DFT results

amorphous SiO2 with 4.1 F per nm², O atom (bonded to O and Si of the surface) of adsorbed atomic O, coverage 0.69 per nm² | r2SCAN ΔSCF on r2SCAN+rVV10 geometries (remark: not checked against measurements; one small patch, and a learned potential made the glass; the surface is metastable, as it has a lower form; a bond of the surface opens; less sure, as electrons probably drifted into a level that the hole pulls down) | O 1s binding energy shift relative to O bonded to 2 H in gas-phase H2O -0.18 eV | core-hole screening part of the O 1s CLS relative to O coordinated to 2 H in an isolated H2O molecule -2.83 eV
monoclinic hafnium dioxide (P21/c, monoclinic), substitutional sulfur on the oxygen site paired with substitutional yttrium on the hafnium site, in its lowest form at each charge | HSE (remark: not checked against measurements) | (+3/+1) charge transition level above the VBM at -1.5% hydrostatic volume change 1.709 eV | (+3/+1) charge transition level above the VBM at +1.5% hydrostatic volume change 1.732 eV | thermodynamic transition level ε(+3/+1) relative to the valence band maximum under -2% biaxial strain in the (001) plane 1.752 eV | thermodynamic transition level ε(+3/+1) relative to the valence band maximum under +2% biaxial strain in the (001) plane 1.740 eV | (+3/+1) charge transition level above the VBM at -1% strain under uniaxial stress along [100] 1.721 eV | (+3/+1) charge transition level above the VBM at +1% strain under uniaxial stress along [100] 1.708 eV
bare Ir(111), ordered monolayer of the phosphonic acid C7H9O3P (R-PO(OH)2 → RPO3H* + ½ H2, R = benzyl), 3.93 molecules per nm², 2 per cell | BEEF-vdW on rev-vdW-DF2 geometries (remark: not checked against measurements; a thicker slab probably binds a little more strongly) | reaction energy per molecule relative to the uncoated surface and gas-phase molecules (negative = favorable) -0.94 eV